DFT results

compound; space group; system; method; independent-particle optical dielectric constant from the HSE06 band structure
rhombohedral CdBiO3; R3; wavelength: 450; HSE06 with independent particles; 5.19
Sr5Mo2N7; P-1; wavelength: 450; HSE06 with independent particles; 5.38